Simulation summary

When HfTiSe4 in P2/m is calculated with r2SCAN+rVV10 (remark: has imaginary modes; without LO-TO splitting), the maximum zone-center phonon frequency (no LO-TO splitting) is 275 cm⁻¹.